First-principles data

We ran DFT (PBEsol) on Rh randomly substituted for Al in RhAl (Pm-3m) (defect-to-lattice-site ratio 6.1:100, corresponding to 12% of the aluminum positions) and found that its typical Al–Al NN distance is 2.95 angstrom, its typical distance d(Al–Rh) to the closest Rh atom is 2.53 angstrom and its typical Rh–Rh NN distance is 2.68 angstrom.